Calculated properties

## amorphous InGaZnO$_4$ with a low mass density of 5.53 g cm⁻³, O atom (bonded to 3 Ga; 2.76 Å from the defect) at an O vacancy holding one H (charge -1; as H on metal; the missing O was bonded to 1 In, 1 Ga and 2 Zn; nearest metals Zn at 1.9 Å, Ga at 1.9 Å, In at 2.3 Å, Zn at 2.4 Å and Ga at 3.5 Å)
LAK on r2SCAN geometries results
remark: such values missed their lab check; a learned potential made the glass; it may ionize in a larger cell; metals trap two of the electrons, and in HSE06 such forms are almost never as stable as charge +1
quadrupole coupling C_Q of ¹⁷O: 5.07 MHz